DFT results

| Formula | Symmetry | Method | Theoretical direct gap E_g^dir [eV] |
|---|---|---|---|
| Rb₂KAuSe₂ | R3m | HSE06 hybrid DFT | 3.43 |